Compound & System & Method & Remark & Result \\
\hline
SiO2 on the polar faces of GaN & N atom (bonded to 4 Ga at 1.94 to 2.05 Å; 2.0 Å from the defect's centre; 1.2 Å into the GaN from the interface at the Ga face (0001) of GaN) at a Ga dangling bond (backed by three N) (charge 0; spin moment 1 μB; 0.6 Å into the GaN from the interface at the Ga face (0001) of GaN) in a stack & PBEsol ΔSCF on HSE06 geometries & atoms' shifts narrowly missed their lab check; one small model of the interface; the mean of any spin-split line & core-level N 1s binding-energy shift (relative to the same atom without the defect) -0.04 eV \\
gas-phase ion-pair formation e⁻ + Rh(Me-amd)(C2H4) → Rh(Me-amd)⁻ + C2H4⁺ + e⁻ & Me-amd: N,N'-dimethylacetamidinato & ωB97M-V//ωB97X-D3(BJ) & not checked against measurements; a ground state's spin is unsure & thermochemical threshold energy at 0 K 11.83 eV \\
amorphous In-Ga-Zn oxide (In:Ga:Zn = 2:1:1) & In atom (neighbours O at 2.04, 2.13, 2.22, 2.25 and 2.34 Å; nearest metal Zn at 3.11 Å; 4.52 Å from the defect) at an O vacancy (charge +1; the missing O was bonded to 2 In and 2 Zn; nearest metals Zn at 1.8 Å, Zn at 1.9 Å, In at 2.0 Å, In at 2.4 Å and Ga at 3.7 Å) & r²SCAN & not checked against measurements; a learned potential made the glass; it may ionize in a larger cell; this method's Ga and In couplings were 30 to 70% too small in two measured radicals; the isotropic part lacks core polarization; this form is never the stable one in HSE06 & isotropic ¹¹⁵In hyperfine coupling 331 MHz; principal ¹¹⁵In hyperfine value (smallest in size) 326 MHz; principal ¹¹⁵In hyperfine value (middle in size) 326 MHz; principal ¹¹⁵In hyperfine value (largest in size) 342 MHz \\
cleavage of the Si–N bond by aqueous OH⁻ in the Si(OH)$_{3}$-NHCH$_{3}$ cluster model of SiCN & 3 additional explicit H₂O, etchant at 1 mol L⁻¹, associative reaction path & DLPNO-CCSD(T)/CBS//B3LYP-D4 plus ωB97M-V/SMD solvation & this method missed its lab check; in ωB97M-V/SMD it lies below a neighboring minimum, so is no barrier from that side & Gibbs energy of the third transition state relative to the separated reactants (H transfer, 25 °C) 1.4 kJ/mol \\